Computed values

According to PBEsol on HSE06 geometries, F on C's site next to interstitial F in 4H-SiC (space group P63mc) (4H polytype, charge +1, spin 1/2, on the quasi-cubic site of C, about C1 symmetry, nucleus: C with 4 Si at 1.88 to 1.89 Å, 6.52 Å from the atom with the most spin) (remark: probably depends on the cell's size) has an isotropic ¹³C hyperfine coupling a of 16.6 MHz, an axial ¹³C hyperfine coupling b (A∥ = a + 2b) of 0.77 MHz and a net spin on the atom (in its Voronoi cell) of 0.010 electrons.
According to r2SCAN+rVV10//rev-vdW-DF2, the RuHOF₃* + H* → RuOF₃* + H₂* step on the (0001) surface of Ru (remark: the same calculation in rev-vdW-DF2 missed its lab check; further bonds break past the saddle) has an activation barrier from the separately adsorbed reactants of 0.92 eV.
According to rev-vdW-DF2, the reaction Al(acac)(CH3)2* → Al(acac)(CH3)* + CH3* on Mo(321) (acac: acetylacetonate) (remark: this method missed its lab check; a stray imaginary mode, so a lower structure may lie near; the barrier may be far too high, as the path may not begin at the reactant's lowest pose; no saddle was found on the path) has an energy of the proposed path's top above the adsorbed reactant of 0.67 eV and an energy of the proposed path's top relative to the gas-phase reactant of -2.92 eV.
At the RPBE//r2SCAN+rVV10 level, the etch step (*Si)GeCl3 + H2O(g) → *SiH + GeCl3(OH)(g) (H2O breaking the last Ge-Si back bond) on H/Si(111) at a coverage of one H on every top-layer Si atom (lateral cell size: 1.15 nm²) (remark: not checked against measurements) shows an adsorption energy before reaction (negative if bound) of 0.02 eV, a reaction energy (from the separated reactants to the separated products) of 0.02 eV, a reaction energy (from the separated reactants to the adsorbed products, before desorption) of 0.16 eV and a desorption energy of the gaseous product of -0.14 eV.
At the LDA level, La-doped antipolar orthorhombic Pbca HfO₂ with 6.25% La on the cation sites and 1.56% charge-compensating O vacancies on the O sites (σ = 0, single SQS configuration, Hf₃₀La₂O₆₃) (remark: not checked against measurements) shows an energy relative to the polar Pca21 phase of -10.6 meV per formula unit.
At the GGA-PBEsol level, F at the Rh(111)/N-terminated wurtzite AlN(000-1) coincidence interface (areal solute density 1/0.75 nm⁻², commensurate 4:3 surface cells, θ = 30°, ε(AlN) = -0.1%, -0.1%) (remark: the same calculation in r2SCAN missed its lab check; an idealized interface, with no sites tried inside the AlN; a lower, rearranged form isn't counted; a lower, rearranged form on a fracture surface isn't counted; includes a transfer of charge that parted faces wouldn't have) shows a Rice-Wang change in the work of separation per solute atom (negative if embrittling) (solute on the AlN fracture surface) of -1.84 eV.
At the a mean-field microkinetic model on rev-vdW-DF2 (worse than guessing on published processes) level, thermal ALD of Rh on Rh(111) from RhCp(CO)2, then chd (doses: 10 Pa for 2 s then 100 Pa for 10 s, with 5 s purges, chd: 1,3-cyclohexadiene) (remark: this model missed its lab check; the model has no sink for the precursor's carbon, so any that stays limits growth; self-limited growth, with solid C favoured) shows a net Rh growth per cycle (100 °C) of 0.27 atoms/nm².
According to r²SCAN, an O atom (bonded to 1 In, 1 Ga and 1 Zn; 3.36 Å from the defect) at interstitial H (charge -1; as H on metal; nearest metals In at 1.7 Å, Ga at 2.8 Å, Ga at 3.5 Å and Zn at 3.7 Å) in low-density non-crystalline InGaZnO₄ (mass density 4.75 g/cm³) (remark: not checked against measurements; a learned potential made the glass; usually not the lowest form at this charge; without the cell's charged background, about 0.2 eV higher per unit of positive charge; with the core hole its sign may differ) has an initial-state O 1s binding-energy shift (relative to its element's mean in the defect-free film) of -0.48 eV and an initial-state O 1s binding-energy shift (relative to the same atom without the defect) of -0.11 eV.